Computed values

## CsPtO2 [No. 63]
r2SCAN+rVV10 results
spacing between the uppermost valence band and the next one of like spin: 0.02 eV

## Ag(O2)2F [No. 12]
r2SCAN+rVV10 results
spacing between the uppermost valence band and the next one of like spin: 0.78 eV

## KMoO(PO4)Cl [No. 129]
r2SCAN+U results
spacing between the uppermost valence band and the next one of like spin: 0.09 eV

## NaAuPaTe3 [No. 11]
r2SCAN+rVV10 results
spacing between the uppermost valence band and the next one of like spin: 0.00 eV

## CuCr2O4H [No. 187]
r2SCAN+U results
spacing between the uppermost valence band and the next one of like spin: 0.00 eV

## Ra2BiCmO6 [No. 12]
r2SCAN meta-GGA results
spacing between the uppermost valence band and the next one of like spin: 0.24 eV

## pyroxene SrCoGe2O6
r2SCAN+U results
spacing between the uppermost valence band and the next one of like spin: 0.00 eV

## Ba3Co2RuO9 [Cm]
r2SCAN+U results
spacing between the uppermost valence band and the next one of like spin: 0.03 eV

## PbMnPaO6 [C2]
r2SCAN meta-GGA results
spacing between the uppermost valence band and the next one of like spin: 1.14 eV

## ludwigite Ni2MnO2(BO3)
r2SCAN+U results
spacing between the uppermost valence band and the next one of like spin: 0.00 eV

## Cr5O2(PO4)2 [No. 2]
r2SCAN+U results
spacing between the uppermost valence band and the next one of like spin: 0.00 eV

## La2Cl5 [No. 11]
r2SCAN+rVV10 results
spacing between the uppermost valence band and the next one of like spin: 0.00 eV

## MgTi11O20 [Cm]
r2SCAN+U results
spacing between the uppermost valence band and the next one of like spin: 0.00 eV

## Ti3SBr6Cl [No. 156]
r2SCAN+U+rVV10 results
spacing between the uppermost valence band and the next one of like spin: 0.02 eV

## AcMnIO6 [No. 149]
r2SCAN meta-GGA results
spacing between the uppermost valence band and the next one of like spin: 0.08 eV

## Ca2AgWO6 [P1]
r2SCAN meta-GGA results
spacing between the uppermost valence band and the next one of like spin: 0.16 eV

## Ba2TiVO6 [No. 139]
r2SCAN+U results
spacing between the uppermost valence band and the next one of like spin: 0.98 eV

## NaMoF4 [No. 14]
r2SCAN+U results
spacing between the uppermost valence band and the next one of like spin: 0.04 eV

## Sr2MnWO6 [No. 12]
r2SCAN+U results
spacing between the uppermost valence band and the next one of like spin: 0.04 eV

## Ni4Ta2O9 [No. 165]
r2SCAN+U results
spacing between the uppermost valence band and the next one of like spin: 0.00 eV

## Tutton's salt K2Fe(SO4)2·6H2O
r2SCAN+U results
spacing between the uppermost valence band and the next one of like spin: 0.00 eV
energy distance to the opposite-spin VBM: 1.35 eV

## TlCoVCl6 [No. 5]
r2SCAN+U+rVV10 results
spacing between the uppermost valence band and the next one of like spin: 0.07 eV

## Mn2ZrO6 [No. 12]
r2SCAN+U results
spacing between the uppermost valence band and the next one of like spin: 0.00 eV

## BiAlRuO6 [No. 102]
r2SCAN meta-GGA results
spacing between the uppermost valence band and the next one of like spin: 0.09 eV

## SrFe2OS2 [No. 59]
r2SCAN meta-GGA results
spacing between the uppermost valence band and the next one of like spin: 0.00 eV

## Fe10O11F9 [P1]
r2SCAN+U results
spacing between the uppermost valence band and the next one of like spin: 0.13 eV

## Li4PtRhO6 [No. 5]
r2SCAN meta-GGA results
spacing between the uppermost valence band and the next one of like spin: 0.10 eV

## Cs2RbFe(CN)6 [No. 14]
r2SCAN meta-GGA results
spacing between the uppermost valence band and the next one of like spin: 0.00 eV
energy distance to the opposite-spin VBM: 0.60 eV

## Ra2AcRuO6 [No. 148]
r2SCAN meta-GGA results
spacing between the uppermost valence band and the next one of like spin: 0.13 eV

## Gd2(CN2)NBr [No. 65]
r2SCAN meta-GGA results
spacing between the uppermost valence band and the next one of like spin: 0.41 eV

## Ag2CuPt2O6 [C2/m]
r2SCAN meta-GGA results
spacing between the uppermost valence band and the next one of like spin: 0.39 eV

## U2O3Cl4 [C2/m]
r2SCAN+rVV10 results
spacing between the uppermost valence band and the next one of like spin: 0.02 eV